Simulation summary

Compound & System & Functional & Remark & Result \\
\hline
4H-carborundum & complex of vanadium substituting for Si and the Si vacancy, in its lowest form at each charge & DFT (r2SCAN) & the spin is unsure; not checked against measurements & lowest principal value of the elastic dipole (positive if it expands the crystal) (charge -2, Fermi level at the valence band top) 4.5 eV; middle principal value of the elastic dipole (positive if it expands the crystal) (charge -2, Fermi level at the valence band top) 5.9 eV; highest principal value of the elastic dipole (positive if it expands the crystal) (charge -2, Fermi level at the valence band top) 9.3 eV \\
a single Rh adatom at an A step (with a square microfacet) of Pd(111) & - & DFT-PBEsol & the adatom is metastable, as it's lower once it enters or rearranges the surface & energy at the step's foot relative to the terrace -1.173 eV \\